Simulation summary

Q: What does ωB97M-V//ωB97X-D3(BJ) give for the gas-phase dissociation CH3CF2⁺ → CF2 + CH3⁺ (parent molecule: 1,1-difluoroethyl radical) (remark: not checked against measurements)?
A: The dissociation energy at 0 K is 4.61 eV.

Task: estimate the ωB97M-V//ωB97X-D3(BJ) result for the gas-phase dissociation HfCl4(NCMe)⁻ → HfCl4⁻ + MeCN (NCMe: acetonitrile) (remark: not checked against measurements).
Answer: dissociation energy at 0 K 0.77 eV

Task: estimate the ωB97M-V//ωB97X-D3(BJ) result for loss of Cl⁺ from gas-phase RuCl2(NH2)⁺ leaving neutral RuCl(NH2) (remark: not checked against measurements).
Answer: dissociation energy at 0 K 7.30 eV

Q: What does ωB97M-V//ωB97X-D3(BJ) give for the gas-phase dissociation AlHMe⁺ → AlH⁺ + CH3 (remark: not checked against measurements)?
A: The dissociation energy at 0 K is 3.59 eV.

Q: What does ωB97M-V//ωB97X-D3(BJ) give for the gas-phase dissociation SiH2=NH⁺ → SiHNH + H⁺ (parent molecule: silanimine) (remark: not checked against measurements)?
A: The dissociation energy at 0 K is 7.76 eV.

Q: What does ωB97M-V//ωB97X-D3(BJ) give for the dissociation of SBr⁻ into S⁻ and Br in the gas phase (remark: not checked against measurements)?
A: The dissociation energy at 0 K is 2.89 eV.

Task: estimate the ωB97M-V//ωB97X-D3(BJ) result for the gas-phase dissociation SbH2I⁻ → SbH2⁻ + I (remark: not checked against measurements).
Answer: dissociation energy at 0 K 2.04 eV

Q: What does ωB97M-V//ωB97X-D3(BJ) give for the gas-phase dissociation RuH(CO)2⁺ → Ru(CO)2 + H⁺ (remark: not checked against measurements)?
A: The dissociation energy at 0 K is 8.92 eV.

Q: What does ωB97M-V//ωB97X-D3(BJ) give for the gas-phase dissociation HfCl4(CO)⁻ → HfCl3(CO) + Cl⁻ (remark: not checked against measurements)?
A: The dissociation energy at 0 K is 2.99 eV.

Q: What does ωB97M-V//ωB97X-D3(BJ) give for the gas-phase dissociation AlCl2(StBu)⁻ → AlCl(StBu) + Cl⁻ (remark: not checked against measurements)?
A: The dissociation energy at 0 K is 2.42 eV.

Q: What does ωB97M-V//ωB97X-D3(BJ) give for the gas-phase dissociation AlMe2Et⁻ → AlMe2 + C2H5⁻ (remark: not checked against measurements; the ion is at best metastable)?
A: The dissociation energy at 0 K is 3.44 eV.

Q: What does ωB97M-V//ωB97X-D3(BJ) give for the gas-phase dissociation InMe⁺ → In + CH3⁺ (remark: not checked against measurements)?
A: The dissociation energy at 0 K is 4.55 eV.

Q: What does ωB97M-V//ωB97X-D3(BJ) give for the gas-phase dissociation SiH3(iBu)⁺ → SiH3 + iBu⁺ (rearranged) (remark: not checked against measurements)?
A: The dissociation energy at 0 K is 0.50 eV.

Task: estimate the ωB97M-V//ωB97X-D3(BJ) result for the gas-phase dissociation AsOI2⁻ → AsOI + I⁻ (remark: not checked against measurements).
Answer: dissociation energy at 0 K 1.53 eV

Task: estimate the ωB97M-V//ωB97X-D3(BJ) result for the gas-phase dissociation NbF4(NCO)⁻ → NbF4 + NCO⁻ (remark: not checked against measurements).
Answer: dissociation energy at 0 K 2.70 eV

Task: estimate the ωB97M-V//ωB97X-D3(BJ) result for the gas-phase dissociation ScCp2⁻ → ScCp + Cp⁻ (remark: not checked against measurements; a ground state's spin is unsure; more diffuse functions might bind the anion more; the ion is at best metastable).
Answer: dissociation energy at 0 K 2.63 eV

Q: What does ωB97M-V//ωB97X-D3(BJ) give for the unimolecular dissociation pathway SiH2(OSiH3)⁻ → SiH3O⁻ + SiH2 in vacuum (remark: not checked against measurements)?
A: The dissociation energy at 0 K is 2.73 eV.

Task: estimate the ωB97M-V//ωB97X-D3(BJ) result for loss of Cl⁺ from gas-phase ReOCl2⁺ leaving neutral ReOCl (remark: not checked against measurements; a ground state's spin is unsure).
Answer: dissociation energy at 0 K 8.11 eV

Task: estimate the ωB97M-V//ωB97X-D3(BJ) result for the gas-phase dissociation Rh(iPr-amd)⁺ → Rh⁺ + iPr-amd (iPr-amd: N,N'-diisopropylacetamidinato) (remark: not checked against measurements; an atom's spin-orbit lowering may be too small).
Answer: dissociation energy at 0 K 4.13 eV

Q: What does ωB97M-V//ωB97X-D3(BJ) give for the gas-phase dissociation ZnCl(dmp)⁺ → ZnCl⁺ + dmp (dmp: 3-dimethylaminopropyl) (remark: not checked against measurements)?
A: The dissociation energy at 0 K is 4.51 eV.

Task: estimate the ωB97M-V//ωB97X-D3(BJ) result for the gas-phase dissociation Ge(OH)(acac)⁺ → Ge(acac) + OH⁺ (acac: acetylacetonato) (remark: not checked against measurements).
Answer: dissociation energy at 0 K 9.38 eV

Task: estimate the ωB97M-V//ωB97X-D3(BJ) result for the gas-phase dissociation SnMe3Br⁺ → SnMe2Br⁺ + CH3 (remark: not checked against measurements).
Answer: dissociation energy at 0 K 0.74 eV

Q: What does ωB97M-V//ωB97X-D3(BJ) give for Ir-atom loss from Ir(PF3)⁻ to give PF3⁻ in the gas phase (remark: not checked against measurements; includes a large, rough spin-orbit shift; unsure, as CCSD(T) disagrees; a ground state's spin is unsure)?
A: The dissociation energy at 0 K is 3.71 eV.

Q: What does ωB97M-V//ωB97X-D3(BJ) give for the gas-phase dissociation GaH2(OiPr)⁻ → GaH(OiPr) + H⁻ (remark: not checked against measurements)?
A: The dissociation energy at 0 K is 2.85 eV.

Task: estimate the ωB97M-V//ωB97X-D3(BJ) result for the gas-phase dissociation C2F5CH=CH2⁻ (much stretched) → C2F5⁻ + C2H3 (parent molecule: 3,3,4,4,4-pentafluoro-1-butene) (remark: not checked against measurements; the ion is at best metastable; a dipole-bound anion wouldn't show in this basis).
Answer: dissociation energy at 0 K 2.45 eV

Task: estimate the ωB97M-V//ωB97X-D3(BJ) result for the fragmentation of gas-phase Fe(CO)2(NO)2⁺ to CO⁺ and neutral Fe(CO)(NO)2 (remark: not checked against measurements; spin-contaminated).
Answer: dissociation energy at 0 K 7.47 eV

Q: What does ωB97M-V//ωB97X-D3(BJ) give for loss of Cl⁺ from gas-phase SiCl4⁺ leaving neutral SiCl3 (remark: not checked against measurements)?
A: The dissociation energy at 0 K is 6.35 eV.

Task: estimate the ωB97M-V//ωB97X-D3(BJ) result for the gas-phase dissociation AlH2(hmds)⁺ → AlH2 + hmds⁺ (rearranged) (hmds: bis(trimethylsilyl)amido) (remark: not checked against measurements).
Answer: dissociation energy at 0 K 2.26 eV

Task: estimate the ωB97M-V//ωB97X-D3(BJ) result for the gas-phase dissociation MoCpF⁻ → MoCp⁻ + F (remark: not checked against measurements).
Answer: dissociation energy at 0 K 6.09 eV

Task: estimate the ωB97M-V//ωB97X-D3(BJ) result for the gas-phase dissociation ZnMe(GeH3)⁺ → Zn(GeH3) + CH3⁺ (remark: not checked against measurements).
Answer: dissociation energy at 0 K 4.16 eV

Task: estimate the ωB97M-V//ωB97X-D3(BJ) result for the gas-phase dissociation triazole⁺ → C2H2N3⁺ (SMILES C1=NC=N[N]1) + H (parent molecule: 1,2,4-triazole) (remark: not checked against measurements; a ground state's spin is unsure).
Answer: dissociation energy at 0 K 5.03 eV

Q: What does ωB97M-V//ωB97X-D3(BJ) give for the gas-phase reaction TaCl3I⁻ → TaCl2I⁻ + Cl (remark: not checked against measurements)?
A: The dissociation energy at 0 K is 4.93 eV.